DFT results

clean Ru(0001), reaction RuO4 → RuO3* + O* at a full inhibitor layer of acetic acid (bound by AcOH → C2H3O2* + ½ H2; 7.6 per nm²), slab cell with a surface area of 1.57 nm² by optB88-vdW//r2SCAN+rVV10 (remark: not checked against measurements; the inhibitors move aside, over an unknown barrier) → energy of the adsorbed products relative to the separated reactants 0.52 eV
Al(CH₃)Cl₂* → AlCl₂* + CH₃* on Mo(111) by r2SCAN+rVV10//rev-vdW-DF2 (remark: this method puts whole depositions too far uphill) → reaction energy for separately adsorbed reactants and products 0.12 eV
reaction Co(EtCp)2* → Co(cyclo[C(CHCH3)CHCHCHCH])(EtCp)* + H* on Co(0001) by RPBE//rev-vdW-DF2 (remark: this method puts whole depositions too far uphill) → reaction energy for separately adsorbed reactants and products 1.00 eV
surface reaction CH₂C(CH)OH_ads → CH₂COH_ads + CH_ads over Ir(111) by RPBE//rev-vdW-DF2 (remark: not checked against measurements) → reaction energy for separately adsorbed reactants and products -0.52 eV
OH-terminated amorphous HfO₂ (6.7 OH nm⁻²), reaction O-H* + Hf(NEtMe)4 → O-Hf(NEtMe)3* + HNEtMe (Hf(NEtMe)4 = tetrakis(ethylmethylamido)hafnium) at a full inhibitor layer of acetic acid (bound by AcOH + OH* → C2H3O2* + H2O; 6.7 per nm²), less one molecule per cell,, slab cell with a surface area of 1.19 nm² by ωB97M-V//r2SCAN+rVV10 (remark: not checked against measurements; a surface atom is drawn up, over an unknown barrier; one patch of a glass that a learned potential made) → energy of the adsorbed products relative to the separated reactants -0.99 eV
the reaction CHCHCO* → CCHCO* + H* on Rh(111) by optB88-vdW//rev-vdW-DF2 (remark: not checked against measurements) → reaction energy for separately adsorbed reactants and products 0.04 eV
reaction H2O* + O* → 2 OH* on Si-terminated tetragonal MoSi2(112) precovered with 14.5 O per nm², lateral cell area: 1.24 nm² by optB88-vdW//rev-vdW-DF2 (remark: not checked against measurements; the surface itself rearranges; the layer rearranges into a lower form than its reference; the layer has a lower arrangement that the search missed; may include a further rebuilding of the surface) → reaction energy for separately adsorbed reactants and products -0.05 eV
dissociation of adsorbed TiCl₃ into adsorbed TiCl₂ and adsorbed Cl on the Si-terminated (021) surface of C49-TiSi₂ (indexed with a < c < b) by rev-vdW-DF2 (remark: this method puts whole depositions too far uphill; the surface itself rearranges) → reaction energy for separately adsorbed reactants and products -0.18 eV
clean Cu(111), reaction Hf(NMe2)4 → Hf(NMe2)3* + NMe2* (Hf(NMe2)4 = tetrakis(dimethylamido)hafnium) at a full inhibitor layer of HCOOH (bound by HCOOH → CHO2* + ½ H2; 6.7 per nm²), slab cell with a surface area of 1.48 nm² by rev-vdW-DF2//r2SCAN+rVV10 (remark: not checked against measurements; the inhibitors move aside, over an unknown barrier) → energy of the adsorbed products relative to the separated reactants -1.02 eV
methylated amorphous SiO₂ with 2.8 × 10¹⁴ Si-CH₃/cm² and 1.4 × 10¹⁴ OH/cm² (SiOCH model), reaction O-H* + MoCp2H2 → O-MoH2(C5H5)* + CpH (MoCp2H2 = bis(cyclopentadienyl)dihydridomolybdenum), slab cell with a surface area of 1.45 nm² by r2SCAN+rVV10 (remark: not checked against measurements; one patch of a glass that a learned potential made; the slab may have a lower form) → energy of the adsorbed products relative to the separated reactants -0.25 eV, ΔE, separated reactants → separated products 1.25 eV, net reaction energy with reactants and products at infinite separation and the surface annealed 1.00 eV, product desorption energy 1.49 eV
F-terminated Si(100)-(2×1), one F per dimer atom, etch step (*Si)SiF3 + F2(g) → *SiF + SiF4(g) (F2 breaking the last Si-Si back bond; once the site has reacted with 2 F2), A = 1.18 nm² per surface cell by HSE06-D3(BJ)//r2SCAN+rVV10 (remark: not checked against measurements) → E_rxn, isolated reactants to isolated products -7.65 eV
amorphous WO₃ with 4.1 OH/nm² (model of the native oxide on W), reaction Hf(OtBu)4 → Hf(OtBu)3* + OtBu* (Hf(OtBu)4 = tetrakis(tert-butoxo)hafnium), slab cell with a surface area of 1.46 nm² by HSE06-D3(BJ)//r2SCAN+rVV10 (remark: not checked against measurements; one patch of a glass that a learned potential made) → energy of the adsorbed products relative to the separated reactants -1.65 eV